DFT results

vacant O site near the interface of orthorhombic-phase HfO₂(100) on amorphous Al₂O₃, 5.9 Å deep on the o-HfO₂ side of interface 1, site bound to 3 Hf by TASK (remark: one site in one model; a metastable level in HSE06; the defect moves or rebonds away from this site; the same calculation in HSE06 missed its lab check) => ε(+2/+1) above the valence band of orthorhombic-phase HfO₂ 5.17 eV
zinc-blende GaAs (F-43m), B on Ga's site next to interstitial H, charge -1, C3v symmetry, local vibrational mode: the highest of 4, mainly a stretch of B-H by DFT (r2SCAN) => Δω_harm (H→D at the defect) -651.5 cm-1, ratio of harmonic wavenumbers before and after replacing the H atom in the defect with deuterium 1.361, harmonic vibrational frequency shift on substituting ¹⁰B for the defect's ¹¹B 9.4 cm-1